With hybrid DFT (HSE06), we obtain for ZrTaAg (P4/nmm) a DOS within ~0.2 eV of E_F of 0.737 states/eV per atom.
Calculations on Mn4Rh4BiSb3 (P-43m) with mBEEF yield a DOS within ~0.4 eV of E_F of 0.645 states/eV per atom, a spin polarisation near the Fermi level of -2.05 % and a largest local spin magnetic moment μ_spin of 4.078 μB.
With HSE12s, we obtain for GaSbSeTe2 (C2/m) a theoretical bandgap energy of 0.36 eV.
With SevenNet-l3i5 (machine-learned potential), we obtain for K2CaPbO4 (P2/m) a mean atomic volume of 16.4 Å^3/atom.
Calculations on epsilon-InSe (+1.5% uniaxial deformation along [11-20], cell otherwise fixed) with DFT (LDA) yield an energy relative to the unstrained structure of 1.276 meV per atom and a uniaxial stress (+ tensile, − compressive) of 1.016 GPa.
With TM, we obtain for SrYNO (P4/mmm) a reciprocal of the direction-averaged inverse hole effective mass of 0.284 mₑ.
With PET-OMAD-S (machine-learned potential), we obtain for Pd4Au (Immm) (+0.5% (010) biaxial strain) (remark: without LO-TO splitting) a highest-frequency Γ mode without LO–TO splitting of 209 cm-1.
Calculations on Al2CS (P-4m2) (under +4.5% shear between [001] and [110]) with DFT (LDA) yield an energy relative to the unstrained structure of 8.024 meV per atom and a shear stress τ of 3.816 GPa.
Calculations on SrLuCuSe2S (Cmc21) with WC yield an effective mass of electrons of 0.58 mₑ.
Calculations on TiRu5Si4 (P4/mmm) with WC yield a ΔE_f of -0.71 eV/atom.
With LAK, we obtain for PbLaAgSeTe2 (Cmcm) (remark: doubtful: it includes the strain energy of another functional's geometry) a ΔE_f of -0.96 eV/atom.
Calculations on InPS3Se (P1) with DFT (PBEsol) yield a mean atomic volume of 24.8 Å^3/atom.